ScPd6Sn2 in P-62m, (10-10) surface, 12.9 Å film / HSE06 / electron work function 4.64 eV
La2O5Te2Zr2 in #139 / HSE06 / calculated band gap 1.82 eV
Al6CuRu7 in #123, Cd substituting for Al (site 1 of 3), 16.7% Cd substitution / LDA / mean density of states in a window of roughly ±0.4 eV centred on EF 0.973 states/eV per atom
ordered LaP0.5As0.5(11-20) in #166, 4.3 Å thick layer / HSE06 (remark: doubtful: this k-mesh is coarse for a metal) / ionization potential 3.90 eV
O4Rb2Te in #139, N substituting for O (next to 2 Te), 1/20 substitution / HSE06 / calculated maximum gap around the Fermi energy 2.422 eV / calculated highest occupied to lowest unoccupied eigenvalue gap 2.422 eV / M_tot per cell 1 Bohr magnetons / maximum local spin moment 0.733 Bohr magnetons
LaRhNiSnSb in P4/nmm, (100) surface, 8.8 Å film / PBEsol / surface energy γ 1.17 J m⁻²
MgMoN2 in #194, Sc substituting for Mg, 1/8 substitution / CAM-B3LYP (remark: doubtful) / calculated maximum gap around the Fermi energy 1.394 eV / M_tot per cell 0.500 Bohr magnetons / maximum local spin moment 0.115 Bohr magnetons
IrRh3(110) in #47, 10.9 Å thick layer / HSEsol+SOC (remark: doubtful) / mean density of states in a window of roughly ±0.2 eV centred on EF 0.945 states/eV per atom
ordered Cd0.75Hg0.25S in #115 / PBEsol / calculated maximum gap around the Fermi energy 0.566 eV / calculated highest occupied to lowest unoccupied eigenvalue gap 0.566 eV
Ag3F8V in #21, neutral missing Ag atom (2-fold site), 36 atoms per supercell / HSE06 / mean density of states in a window of roughly ±0.4 eV centred on EF 0.126 states/eV per atom / spin polarization near the Fermi level -99.31 % / M_tot per cell 1 Bohr magnetons / maximum local spin moment 0.605 Bohr magnetons
NiCuSn2 in Pmma, neutral Cu vacancy, 32-atom cell / PBEsol / mean density of states in a window of roughly ±0.4 eV centred on EF 0.511 states/eV per atom
Ag2SbSeTe2 in #36 / MACE-MPA-0 (machine-learned potential) / atomic volume 32.8 Å^3/atom